Ba3Cu in P4/mmm by r²SCAN → hyperbolic spectral bandwidth Δ(ħω) 0.00 eV, mean interband ε″ (800–2500 nm) 22
SrIn in Pmma by r²SCAN → hyperbolic spectral bandwidth Δ(ħω) 0.03 eV, mean interband ε″ (800–2500 nm) 30
Ni5Zn2Ge in I4/mmm by r²SCAN → hyperbolic spectral bandwidth Δ(ħω) 0.00 eV, mean interband ε″ (800–2500 nm) 39
YMg4Rh2 in P4_2/mnm by r²SCAN → hyperbolic spectral bandwidth Δ(ħω) 0.00 eV, mean interband ε″ (800–2500 nm) 36
Au7In2Ga2 in C2/m by r²SCAN → hyperbolic spectral bandwidth Δ(ħω) 0.00 eV, mean interband ε″ (800–2500 nm) 65
LaRh2Ga5 in Immm by r²SCAN → hyperbolic spectral bandwidth Δ(ħω) 0.00 eV, mean interband ε″ (800–2500 nm) 32
Pd2Au2In3 in Cmmm by r²SCAN → hyperbolic spectral bandwidth Δ(ħω) 0.00 eV, mean interband ε″ (800–2500 nm) 35
TiMoB3 in Cmcm by r²SCAN → hyperbolic spectral bandwidth Δ(ħω) 0.00 eV, mean interband ε″ (800–2500 nm) 43